First-principles data

compound, symmetry, system, functional, result
AlCoNiCu, Pmmm, -, TM, average DOS within approximately ±0.4 eV of the Fermi level 0.727 states/eV per atom; spin polarization near the Fermi level -45.94 %; maximum spin magnetic moment on a single atom 0.879 Bohr magnetons
NbSnS2Se2, P-3m1, "bismuth-on-tin substitution, 1 out of 4", rVV10, average DOS within approximately ±0.4 eV of the Fermi level 0.407 states/eV per atom
NbPdSi, Pnma, "lithium-on-silicon substitution, 12.5% Li-doped", r2SCAN, average DOS within approximately ±0.4 eV of the Fermi level 0.509 states/eV per atom
Ru6Al5P, C2/m, -, HSE06, average DOS within approximately ±0.4 eV of the Fermi level 0.429 states/eV per atom